Computed values

We ran r²SCAN+rVV10 on a shorted capacitor of polar (Pca21) Hf0.5Zr0.5O2 (001) between Ta-ended TaN(111) electrodes (8 cation planes thick, ordered alloy, rock-salt TaN strained to fit the film, abrupt single-domain model, polarization counted from cubic fluorite, with 1/2 N added for each outermost cation at its top interface, polarized away from the top interface, at the interface that the polarization points away from) (remark: not checked against measurements; an electrode reconstructed) and found that its areal density of contacts from the film's O to the electrode's Ta is 22.7 per nm², its shortest length of contacts from the film's O to the electrode's Ta is 2.12 Å, its mean length of contacts from the film's O to the electrode's Ta is 2.17 Å, its areal density of contacts from the film's N to the electrode's Ta is 11.4 per nm², its shortest length of contacts from the film's N to the electrode's Ta is 2.18 Å and its mean length of contacts from the film's N to the electrode's Ta is 2.21 Å.